[r²SCAN] Ga-Zn-O in the amorphous phase (Ga:Zn at. ratio 2:1), O atom (bonded to 3 Ga; 2.98 Å from the defect) at interstitial H (charge -1; as H on metal; nearest metals Ga at 1.6 Å, Ga at 3.3 Å, Ga at 3.4 Å, Ga at 3.5 Å and Ga at 3.5 Å) (remark: not checked against measurements; a learned potential made the glass; usually not the lowest form at this charge; without the cell's charged background, about 0.2 eV higher per unit of positive charge; with the core hole its sign may differ): initial-state ΔBE(O 1s) vs. the O mean in the defect-free film = -0.05 eV, change in the atom's initial-state O 1s binding energy on introducing the defect = 0.05 eV
[r²SCAN] am-Ga2O3, O atom (bonded to 3 Ga; to 4 Ga without the defect; 3.93 Å from the defect) at interstitial H (charge -1; as a hydroxyl; nearest metals Ga at 2.4 Å, Ga at 2.5 Å, Ga at 2.7 Å, Ga at 3.3 Å and Ga at 3.3 Å) (remark: not checked against measurements; a learned potential made the glass; metals trap two of the electrons; includes a lasting rearrangement of the glass; without the cell's charged background, about 0.2 eV higher per unit of positive charge; with the core hole its sign may differ): initial-state ΔBE(O 1s) vs. the O mean in the defect-free film = -0.01 eV, change in the atom's initial-state O 1s binding energy on introducing the defect = 0.58 eV